P63/mmc Nb2GaC(0001) on R-3m NaErS2(10-14) by r2SCAN+rVV10 (remark: this method failed a lab check: work of separation) -> work of separation 1.76 J/m²
InAs/InGaAs (In content 18.75%) heterojunction, (001) orientation, at the in-plane lattice constant of In0.625Al0.375As by HSE06 + spin-orbit coupling -> electron barrier from the first layer into the second 0.226 eV, hole barrier from the first layer into the second -0.0291 eV, theoretical first layer's gap 0.319 eV, theoretical second layer's gap 0.516 eV
NaInS2(10-11)/SrSiO3(11-1) heterointerface by r2SCAN+rVV10 with HSE06 band edges -> valence offset (film less substrate) 2.49 eV, conduction offset (film less substrate) -1.16 eV
Zn(0001) on top of ZnO(10−10) by r2SCAN+rVV10 (remark: this method failed a lab check: a work of adhesion's change between two substrates) -> work of separation 1.13 J/m², work of adhesion (at most twice the metal's surface energy) 1.13 J/m², contact angle 15.3 degrees
Li(100)/Au(100) junction, fit 3 by r2SCAN+rVV10 -> work of separation 2.63 J/m², shortest distance across 2.56 Å, contact potential -2.05 eV
Fm-3m Pt(100) on P4/mmm TlAlF4(001) by r2SCAN+rVV10 -> shortest distance across 2.61 Å, interface dipole 1.34 eV
AlAs(111)A/TlInSe2(100) junction by r2SCAN+rVV10 -> work of separation 0.648 J/m², shortest distance across 2.42 Å, interface dipole -0.372 eV
ZrC(100) deposited on La2SiO5(10-1) by r2SCAN+rVV10 with HSE06 band edges (remark: this method failed a lab check: a barrier's change between two metals on one substrate) -> electron barrier 2.55 eV, hole barrier 3.69 eV
P63/mmc WB2(0001) on R-3c AlF3(01-12) by r2SCAN+rVV10 with HSE06 band edges (remark: this method failed a lab check: a barrier's change between two metals on one substrate) -> electron barrier 2.65 eV, hole barrier 8.10 eV
Fm-3m NaI(100) on C2/m SrBi2O4(100) by r2SCAN+rVV10 with HSE06 band edges -> valence offset (film less substrate) -0.100 eV, conduction offset (film less substrate) 0.835 eV
Li3As(10-10)/hexagonal BN(0001) junction, fit 2 by r2SCAN+rVV10 -> work of separation 0.275 J/m², shortest distance across 2.38 Å, interface dipole 0.345 eV
Cr3C(010)/hexagonal CdSe(10-10) junction by r2SCAN+rVV10 (remark: this method failed a lab check: work of separation) -> work of separation 2.27 J/m²
rhombohedral Al2O3(0001)/Rb2Se(111) junction by r2SCAN+rVV10 -> work of separation 0.670 J/m², shortest distance across 2.37 Å, interface dipole 0.538 eV
Sc2O3(110)/ScAlN2(110) [wurtzite (10-10)] heterointerface by r2SCAN+rVV10 with HSE06 band edges -> valence offset (film less substrate) -1.54 eV, conduction offset (film less substrate) -0.0661 eV
ZrMo2(110)/YNbO4(010) junction by r2SCAN+rVV10 -> shortest distance across 2.01 Å, interface dipole -0.330 eV
P-3m1 MgO2H2(0001) on F-43m GaN(111)A by r2SCAN+rVV10 with HSE06 band edges -> valence offset (film less substrate) -2.80 eV, conduction offset (film less substrate) 0.743 eV